Compound; Symmetry; System; Functional; Remark; Result
O⁻ formation from gaseous IrOBr3 by electron-induced ion-pair dissociation, leaving IrBr3⁺; -; -; ωB97M-V//ωB97X-D3(BJ); "not checked against measurements; a ground state's spin is unsure"; thermochemical reaction threshold ΔE(0 K) 11.61 eV
W(110) (clean surface); -; "reaction MoCp2H2 → C10H11Mo* + H* (by C-H scission; MoCp2H2 = bis(cyclopentadienyl)dihydridomolybdenum) at a full inhibitor layer of acetic acid (bound by AcOH → C2H3O2* + ½ H2; 7.4 per nm²), less one molecule per cell,, 10 Pa gas pressure, 1.48 nm² cell"; transition-state theory on rev-vdW-DF2//r²SCAN+rVV10; "not checked against measurements; a higher saddle may lie on the way; a product has no bond to the surface, and might desorb; with estimated vibrations"; "log10 of net reaction events per site per second at 150 °C, disregarding competing reactions -36.4; log10 of net reaction events per site per second at 250 °C, disregarding competing reactions -29.6; log10 of net reaction events per site per second at 350 °C, disregarding competing reactions -25.0"
α-aluminum oxide; R-3c; substitutional P impurity at the Al site, isotropic average, with 1e20 neutral defects per cm³; PBEsol (partly with r²SCAN force constants) + T-matrix and Boltzmann transport; the same calculation in r2SCAN missed its lab check; "kL (T = 300 K, boundary scattering length 20 nm) 10.7 W/mK; kL (T = 300 K, boundary scattering length 100 nm) 16.7 W/mK; kL (T = 300 K, boundary scattering length 1000 nm) 24.2 W/mK"
Al7BN8; Cm; substitutional In impurity at the Al site, atomically ordered alloy, substitution at the 4b Wyckoff site, 4 neighbouring N atoms, average site–N distance 1.90 Å; DD-RSH-CAM; "the carriers may be the host's own; a charge may not be stable"; lowest thermodynamically stable charge state -2 e
4H-silicon carbide; -; C-on-Si antisite defect complexed with a substitutional Cl impurity at the C site, 4H polytype, charge +3, Cs symmetry, atom: the defect's C, with 3 C as neighbours; r2SCAN; -; "on-site IFC along the stiffest principal axis (rest of the lattice fixed) 30.2 eV/Å²; intermediate principal value of the onsite force-constant tensor Φii (all other atoms clamped) 29.0 eV/Å²; on-site IFC (softest axis, other atoms fixed) 21.5 eV/Å²"
gas-phase dissociative ionization e⁻ + ZrCl2(NMe2) → ZrCl(NMe2) + Cl⁺ + 2 e⁻; -; -; r²SCAN-D4//ωB97X-D3(BJ); "not checked against measurements; a ground state's spin is unsure"; thermochemical reaction threshold ΔE(0 K) 18.45 eV
amorphous indium-gallium oxide (3:1 In:Ga); -; "O atom (bonded to 4 In; 3.49 Å from the defect) at interstitial H (charge -1; as H on metal; nearest metals In at 1.8 Å, In at 2.1 Å, In at 3.1 Å, In at 3.5 Å and In at 3.7 Å)"; r2SCAN; "such values missed their lab check; a learned potential made the glass; usually not the lowest form at this charge"; "C_Q(¹⁷O) 1.60 MHz; quadrupolar asymmetry 0.87"
the reaction SiI2* → SiI* + I* on Ni/Si-terminated NiSi(111); -; -; harmonic transition-state theory on rev-vdW-DF2; "this method missed its lab check on barriers; the surface itself rearranges; a bond is so stretched that an adsorbate may be little more than its pieces; the saddle has no imaginary mode on a rigid slab; the barrier may be too low, as DFT didn't follow the whole path"; "log10 kf(200 °C) in s⁻¹ 11.8; log10 kf(300 °C) in s⁻¹ 11.8; log10 kf(400 °C) in s⁻¹ 11.9"